Calculated properties

When monoclinic ZrTi₂SnS₈ (P2) is calculated with HSEsol (remark: doubtful: the step to a band edge, which was taken from another method's bands, may not hold here), the theoretical energy gap is 0.68 eV.